Computed values

disilicon dinitride oxide (#36), (010)-oriented surface, 11.1 Å film by LDA (remark: doubtful: it includes the strain energy of another functional's geometry) => surface energy 2.44 J/m²
delafossite copper indium oxide (#166), (10-10)-oriented surface, 3.8 Å film by PET-OMAD-S+D3(BJ) (machine-learned potential) => surface energy 1.43 J/m²
vanadium cobalt silicide VCoSi (#62), (010)-oriented surface, 5.3 Å film by PET-OMat-S (machine-learned potential) => surface energy 2.81 J/m²
FeB-type hafnium monosilicide (#62), (100)-oriented surface, 17.2 Å film by r²SCAN+rVV10 (remark: doubtful: it includes the strain energy of another functional's geometry) => surface energy 2.83 J/m²
B3AlN4 (#156), (11-20)-oriented surface, 6.7 Å film by SevenNet-l3i5 (machine-learned potential) => surface energy 0.53 J/m²
ordered ZnS0.5Se0.5 (#160), (11-20)-oriented surface, 4.0 Å film by MACE-MPA-0 (machine-learned potential) => surface energy 0.26 J/m²
platinum nickel silicide PtNiSi2 (#26), (010)-oriented surface, 11.6 Å film by PBE (remark: doubtful: it includes the strain energy of another functional's geometry) => surface energy 1.96 J/m²
O3-NaScO2, (11-20)-oriented surface, 7.9 Å film by PET-OMat-S (machine-learned potential) => surface energy 1.44 J/m²
Au-Ag compound Au2Ag (#164), (0001)-oriented surface, 21.1 Å film by r²SCAN => surface energy 0.74 J/m²
clinosafflorite (cobalt diarsenide), (010)-oriented surface, 5.8 Å film by PBEsol => surface energy 1.40 J/m²
gold (#229), (001)-oriented surface, 11.6 Å film by EAM (force field) => surface energy 0.71 J/m² [measured: Au (fcc, Fm-3m): mean surface energy 1.4 J/m² (solid surface tension)]
MnP-type palladium monosilicide, (010)-oriented surface, 5.2 Å film by PET-OMat-S (machine-learned potential) => surface energy 1.17 J/m²
cesium strontium chloride (#63), (110)-oriented surface, 12.4 Å film by PBEsol => surface energy 0.27 J/m²
molybdenum diphosphide (#36), (010)-oriented surface, 16.7 Å film by vdW-DF2 (remark: doubtful: it includes the strain energy of another functional's geometry) => surface energy 0.99 J/m²
ScBC (P63/mmc), (11-20) surface, 4.4 Å film by PET-OMat-S (machine-learned potential) => surface energy 2.00 J/m²
hexagonal close-packed potassium metal, (0001)-oriented surface, 3.9 Å film by PBE+D3(BJ) (remark: doubtful: it includes the strain energy of another functional's geometry) => surface energy 0.13 J/m² [measured: K (bcc, Im-3m): mean surface energy 0.149 J/m²]